Computed values

Formula	System	Method	Remark	Result
α-cristobalite SiO₂(101) at a hydroxyl coverage of 4.9 nm⁻² (one OH per silanol Si)	reaction O-SiH2(SiH3)* + H2O → O-SiH2(OH)* + SiH4 (co-reactant's ligand exchange; following O-H* + Si3H8 → O-SiH2(SiH3)* + SiH4; the grafted Si is bonded to one O of the surface), 1.63 nm² supercell	RPBE//r2SCAN+rVV10	r2SCAN+rVV10 missed its lab check on barriers	energy barrier relative to the adsorbed reactants 1.58 eV; saddle-point energy relative to the reactant asymptote 1.26 eV; ΔE‡_rev (adsorbed products → TS) 2.46 eV
Ge(111):H (1 H per top Ge)	etch step (*Ge)Si(OH)3 + H2O(g) → *GeH + Si(OH)4(g) (H2O breaking the last Si-Ge back bond), 1.25 nm² surface cell	rev-vdW-DF2//r2SCAN+rVV10	r2SCAN+rVV10 missed its lab check on barriers	activation barrier relative to the adsorbed reactants 1.13 eV; saddle-point energy relative to the separated-reactant asymptote 0.66 eV; ΔE‡_rev (adsorbed products → TS) 1.40 eV